First-principles data

1. SrLaMgTaO$_{6}$ in Pc, #7: r²SCAN square of the largest thickness-shear coupling factor k 0.3 %, maximum effective transverse piezoelectric stress constant of a clamped thin film 0.29 C/m², energy harvesting figure of merit in the optimum orientation 0.4 GPa
2. HfTiS6 in Pm: r2SCAN+rVV10 and r2SCAN square of the largest thickness-shear coupling factor k 0.2 %, maximum effective transverse piezoelectric stress constant of a clamped thin film 0.05 C/m², energy harvesting figure of merit in the optimum orientation 0.05 GPa
3. Aurivillius-phase PbBi$_{2}$Nb$_{2}$O$_{9}$ in Cmc2$_{1}$, #36: r²SCAN square of the largest thickness-shear coupling factor k 79.4 %, maximum effective transverse piezoelectric stress constant of a clamped thin film 8.28 C/m², energy harvesting figure of merit in the optimum orientation 42.9 GPa
4. Ba$_{2}$BiAlS$_{5}$ in Cmc2$_{1}$, #36: r2SCAN+rVV10 and r2SCAN square of the largest thickness-shear coupling factor k 1.2 %, maximum effective transverse piezoelectric stress constant of a clamped thin film 0.30 C/m², energy harvesting figure of merit in the optimum orientation 0.66 GPa